First-principles data

With SevenNet-0 (machine-learned potential), we obtain for Ti2CrN3 in Immm (under biaxial strain of +1.6% in the (001) plane, other dimensions fixed) an energy relative to the unstrained cell of 7.895 meV/atom and a mean in-plane stress, positive in tension of 8.306 GPa. Calculations on Ti2WNiSi4 in Pm (-2% biaxial strain in the (100) plane) with MACE-MPA-0 (machine-learned potential) yield an energy relative to the unstrained cell of 7.671 meV/atom and a mean in-plane stress, positive in tension of -4.424 GPa. With PET-OMat-S (machine-learned potential), we obtain for WNb2VO8 in Pm (uniaxial strain ε = +3% along [100]) (remark: doubtful: it relaxed to a cell whose proportions differ from the given one's by over 8%) an energy relative to the unstrained cell of 3.806 meV/atom and a uniaxial stress, positive in tension of 3.522 GPa. Calculations on Hg5Se4Te in I-4m2 (+1.5% [100] uniaxial strain, lateral dimensions fixed) with optB88-vdW yield an energy relative to the unstrained cell of 1.356 meV/atom and a uniaxial stress, positive in tension of 0.895 GPa.